Calculated properties

Calculations on zinc-blende BeSe [F-43m] with HSE06's gap, shifted by Allen-Heine-Cardona theory (r2SCAN) and a learned potential's expansion (of a structure that only it relaxed) yield a band gap energy E_g at T = 300 K (phonons calculated with r2SCAN) of 3.29 eV.